DFT results

AlC3Nb4 MAX phase, r2SCAN-relaxed structure
functional: LAK
product of bulk resistivity and electron mean free path for current along a, with constant mean free path: 18.4 ×10⁻¹⁶ Ω m²
ρ₀λ product along c (constant mean free path approximation): 36.1 ×10⁻¹⁶ Ω m²
constant-mean-free-path ρλ (harmonic mean over the three principal axes): 22.0 ×10⁻¹⁶ Ω m²

tetragonal PPd5Sn [P4/mmm], r2SCAN-relaxed structure
functional: r2SCAN + SOC
product of bulk resistivity and electron mean free path for current along a, with constant mean free path: 14.4 ×10⁻¹⁶ Ω m²
ρ₀λ product along c (constant mean free path approximation): 14.5 ×10⁻¹⁶ Ω m²
constant-mean-free-path ρλ (harmonic mean over the three principal axes): 14.4 ×10⁻¹⁶ Ω m²

hexagonal RuSb3Zr5 [P63/mcm], r2SCAN-relaxed structure
functional: r2SCAN + SOC
product of bulk resistivity and electron mean free path for current along a, with constant mean free path: 27.7 ×10⁻¹⁶ Ω m²
ρ₀λ product along c (constant mean free path approximation): 14.1 ×10⁻¹⁶ Ω m²
constant-mean-free-path ρλ (harmonic mean over the three principal axes): 21.0 ×10⁻¹⁶ Ω m²

HfSb2 [Pnnm], r2SCAN structure, axes c < a < b
functional: LAK
product of bulk resistivity and electron mean free path for current along a, with constant mean free path: 128 ×10⁻¹⁶ Ω m²
ρ₀λ product along b (constant mean free path approximation): 61.6 ×10⁻¹⁶ Ω m²
ρ₀λ product along c (constant mean free path approximation): 77.4 ×10⁻¹⁶ Ω m²
constant-mean-free-path ρλ (harmonic mean over the three principal axes): 81.2 ×10⁻¹⁶ Ω m²

rhombohedral La2Rh7 [R-3m], r2SCAN-relaxed structure
functional: GGA-PBEsol
product of bulk resistivity and electron mean free path for current along a, with constant mean free path: 11.5 ×10⁻¹⁶ Ω m²
ρ₀λ product along c (constant mean free path approximation): 22.8 ×10⁻¹⁶ Ω m²
constant-mean-free-path ρλ (harmonic mean over the three principal axes): 13.7 ×10⁻¹⁶ Ω m²

rhombohedral Au6Ga3Sr2 [R-3c], r2SCAN-relaxed structure
functional: GGA-PBEsol
product of bulk resistivity and electron mean free path for current along a, with constant mean free path: 23.6 ×10⁻¹⁶ Ω m²
ρ₀λ product along c (constant mean free path approximation): 28.3 ×10⁻¹⁶ Ω m²
constant-mean-free-path ρλ (harmonic mean over the three principal axes): 25.0 ×10⁻¹⁶ Ω m²

La3ZrSb5 [P63/mcm], r2SCAN structure
functional: LAK
remark: without dispersion, so weakly bound layers or chains may lie too far apart
product of bulk resistivity and electron mean free path for current along a, with constant mean free path: 57.7 ×10⁻¹⁶ Ω m²
ρ₀λ product along c (constant mean free path approximation): 19.0 ×10⁻¹⁶ Ω m²
constant-mean-free-path ρλ (harmonic mean over the three principal axes): 34.4 ×10⁻¹⁶ Ω m²

tetragonal Au2SnY2 [P42/mnm], r2SCAN-relaxed structure
functional: GGA-PBEsol
product of bulk resistivity and electron mean free path for current along a, with constant mean free path: 39.4 ×10⁻¹⁶ Ω m²
ρ₀λ product along c (constant mean free path approximation): 15.2 ×10⁻¹⁶ Ω m²
constant-mean-free-path ρλ (harmonic mean over the three principal axes): 25.8 ×10⁻¹⁶ Ω m²

cubic Laves phase CaPd2, r2SCAN-relaxed structure
functional: r2SCAN + SOC
ρ₀λ product (constant mean free path approximation): 16.1 ×10⁻¹⁶ Ω m²

orthorhombic Al2BaSi2 [Cmcm], r2SCAN-relaxed structure, a < c < b
functional: GGA-PBEsol
product of bulk resistivity and electron mean free path for current along a, with constant mean free path: 37.2 ×10⁻¹⁶ Ω m²
ρ₀λ product along b (constant mean free path approximation): 49.8 ×10⁻¹⁶ Ω m²
ρ₀λ product along c (constant mean free path approximation): 58.2 ×10⁻¹⁶ Ω m²
constant-mean-free-path ρλ (harmonic mean over the three principal axes): 46.8 ×10⁻¹⁶ Ω m²

Ni3Sn-type AlLa3 [P63/mmc], r2SCAN-relaxed structure
functional: r²SCAN
product of bulk resistivity and electron mean free path for current along a, with constant mean free path: 13.1 ×10⁻¹⁶ Ω m²
ρ₀λ product along c (constant mean free path approximation): 20.6 ×10⁻¹⁶ Ω m²
constant-mean-free-path ρλ (harmonic mean over the three principal axes): 14.9 ×10⁻¹⁶ Ω m²

monoclinic Al8Mo3 [C2/m]
functional: r²SCAN
remark: not checked against measurements; it has a gap in HSE06, so may be no metal
ρxx λ along a in the constant-mean-free-path approximation: 376 ×10⁻¹⁶ Ω m²
ρyy λ along b in the constant-mean-free-path approximation: 655 ×10⁻¹⁶ Ω m²
resistivity–mean-free-path product ρλ, zz, constant-λ approximation: 418 ×10⁻¹⁶ Ω m²
off-diagonal xz component of the product of resistivity and mean free path, constant-λ model: -34.1 ×10⁻¹⁶ Ω m²
product of bulk resistivity and electron mean free path, averaged over current directions, with constant mean free path: 453 ×10⁻¹⁶ Ω m²

orthorhombic NbReSi [Ima2], geometry optimized at the r²SCAN level, axis convention c < a < b
functional: r²SCAN
product of bulk resistivity and electron mean free path for current along a, with constant mean free path: 32.5 ×10⁻¹⁶ Ω m²
ρ₀λ product along b (constant mean free path approximation): 36.2 ×10⁻¹⁶ Ω m²
ρ₀λ product along c (constant mean free path approximation): 45.9 ×10⁻¹⁶ Ω m²
constant-mean-free-path ρλ (harmonic mean over the three principal axes): 37.4 ×10⁻¹⁶ Ω m²

TiBe [Pm-3m], r2SCAN structure
functional: HSE
remark: it may really have a gap in this method
ρ₀λ product (constant mean free path approximation): 31.6 ×10⁻¹⁶ Ω m²

orthorhombic In2Mg5 [Ibam], geometry optimized at the r²SCAN level, axis convention c < a < b
functional: r2SCAN + SOC
product of bulk resistivity and electron mean free path for current along a, with constant mean free path: 16.4 ×10⁻¹⁶ Ω m²
ρ₀λ product along b (constant mean free path approximation): 14.6 ×10⁻¹⁶ Ω m²
ρ₀λ product along c (constant mean free path approximation): 17.6 ×10⁻¹⁶ Ω m²
constant-mean-free-path ρλ (harmonic mean over the three principal axes): 16.1 ×10⁻¹⁶ Ω m²

orthorhombic La3Pd4Si4 [Immm], structure optimized with r2SCAN, axes chosen so that c > b > a
functional: LAK
product of bulk resistivity and electron mean free path for current along a, with constant mean free path: 14.1 ×10⁻¹⁶ Ω m²
ρ₀λ product along b (constant mean free path approximation): 15.8 ×10⁻¹⁶ Ω m²
ρ₀λ product along c (constant mean free path approximation): 30.4 ×10⁻¹⁶ Ω m²
constant-mean-free-path ρλ (harmonic mean over the three principal axes): 17.9 ×10⁻¹⁶ Ω m²

tetragonal InPd2Y2 [P4/mbm], r2SCAN-relaxed structure
functional: GGA-PBEsol
product of bulk resistivity and electron mean free path for current along a, with constant mean free path: 19.8 ×10⁻¹⁶ Ω m²
ρ₀λ product along c (constant mean free path approximation): 14.6 ×10⁻¹⁶ Ω m²
constant-mean-free-path ρλ (harmonic mean over the three principal axes): 17.7 ×10⁻¹⁶ Ω m²

niobium tin carbide MAX phase
functional: r²SCAN
remark: not checked against measurements
product of bulk resistivity and electron mean free path for current along a, with constant mean free path: 9.78 ×10⁻¹⁶ Ω m²
ρ₀λ product along c (constant mean free path approximation): 18.1 ×10⁻¹⁶ Ω m²
product of bulk resistivity and electron mean free path, averaged over current directions, with constant mean free path: 11.5 ×10⁻¹⁶ Ω m²

orthorhombic AsNbNi [Pnma], r2SCAN-relaxed structure, b < a < c
functional: GGA-PBEsol
product of bulk resistivity and electron mean free path for current along a, with constant mean free path: 45.0 ×10⁻¹⁶ Ω m²
ρ₀λ product along b (constant mean free path approximation): 50.5 ×10⁻¹⁶ Ω m²
ρ₀λ product along c (constant mean free path approximation): 43.4 ×10⁻¹⁶ Ω m²
constant-mean-free-path ρλ (harmonic mean over the three principal axes): 46.1 ×10⁻¹⁶ Ω m²

tetragonal Al2Mg [I41/amd], r2SCAN-relaxed structure
functional: GGA-PBEsol
product of bulk resistivity and electron mean free path for current along a, with constant mean free path: 7.11 ×10⁻¹⁶ Ω m²
ρ₀λ product along c (constant mean free path approximation): 8.02 ×10⁻¹⁶ Ω m²
constant-mean-free-path ρλ (harmonic mean over the three principal axes): 7.39 ×10⁻¹⁶ Ω m²

SrZn11 [I41/amd], r2SCAN structure
functional: GGA-PBEsol
product of bulk resistivity and electron mean free path for current along a, with constant mean free path: 22.5 ×10⁻¹⁶ Ω m²
ρ₀λ product along c (constant mean free path approximation): 26.5 ×10⁻¹⁶ Ω m²
constant-mean-free-path ρλ (harmonic mean over the three principal axes): 23.7 ×10⁻¹⁶ Ω m²

fluorite-type zirconium dihydride, r2SCAN-relaxed structure
functional: r2SCAN + SOC
remark: the lattice has imaginary phonons at 295 K in one or more functionals
ρ₀λ product (constant mean free path approximation): 14.3 ×10⁻¹⁶ Ω m²

CaAu5 [F-43m], r2SCAN structure
functional: LAK
ρ₀λ product (constant mean free path approximation): 20.1 ×10⁻¹⁶ Ω m²

C15 Rh2Y, r2SCAN-relaxed structure
functional: HSE
ρ₀λ product (constant mean free path approximation): 15.8 ×10⁻¹⁶ Ω m²

hexagonal Ga2LaRh3 [P6/mmm], r2SCAN-relaxed structure
functional: GGA-PBEsol
product of bulk resistivity and electron mean free path for current along a, with constant mean free path: 23.0 ×10⁻¹⁶ Ω m²
ρ₀λ product along c (constant mean free path approximation): 5.79 ×10⁻¹⁶ Ω m²
constant-mean-free-path ρλ (harmonic mean over the three principal axes): 11.5 ×10⁻¹⁶ Ω m²

cubic BLi2Pd3 [P4332], r2SCAN-relaxed structure
functional: LAK
ρ₀λ product (constant mean free path approximation): 23.9 ×10⁻¹⁶ Ω m²

monoclinic WAs2 (tungsten diarsenide) [C2/m], relaxed using the r2SCAN functional, b the shortest axis and a the longest
functional: r2SCAN + SOC
constant-mean-free-path ρλ (harmonic mean over the three principal axes): 26.2 ×10⁻¹⁶ Ω m²

orthorhombic Ge7Re3 [Cmcm], structure optimized with r2SCAN, axes chosen so that c > b > a
functional: HSE
product of bulk resistivity and electron mean free path for current along a, with constant mean free path: 35.8 ×10⁻¹⁶ Ω m²
ρ₀λ product along b (constant mean free path approximation): 228 ×10⁻¹⁶ Ω m²
ρ₀λ product along c (constant mean free path approximation): 322 ×10⁻¹⁶ Ω m²
constant-mean-free-path ρλ (harmonic mean over the three principal axes): 84.7 ×10⁻¹⁶ Ω m²

hexagonal Ge3LaTi [P63/mmc], r2SCAN-relaxed structure
functional: r²SCAN
product of bulk resistivity and electron mean free path for current along a, with constant mean free path: 33.6 ×10⁻¹⁶ Ω m²
ρ₀λ product along c (constant mean free path approximation): 31.5 ×10⁻¹⁶ Ω m²
constant-mean-free-path ρλ (harmonic mean over the three principal axes): 32.9 ×10⁻¹⁶ Ω m²

tetragonal Al2LaZn2 [I4/mmm], r2SCAN-relaxed structure
functional: HSE
product of bulk resistivity and electron mean free path for current along a, with constant mean free path: 15.7 ×10⁻¹⁶ Ω m²
ρ₀λ product along c (constant mean free path approximation): 22.6 ×10⁻¹⁶ Ω m²
constant-mean-free-path ρλ (harmonic mean over the three principal axes): 17.5 ×10⁻¹⁶ Ω m²

LuNiP [P63/mmc], r2SCAN structure
functional: r2SCAN + SOC
product of bulk resistivity and electron mean free path for current along a, with constant mean free path: 16.4 ×10⁻¹⁶ Ω m²
ρ₀λ product along c (constant mean free path approximation): 17.4 ×10⁻¹⁶ Ω m²
constant-mean-free-path ρλ (harmonic mean over the three principal axes): 16.7 ×10⁻¹⁶ Ω m²

cubic LuNaO8Pd6 [Pm-3], r2SCAN-relaxed structure
functional: LAK
remark: it has a gap, or nearly one, in some functional, so may be no metal
ρ₀λ product (constant mean free path approximation): 109 ×10⁻¹⁶ Ω m²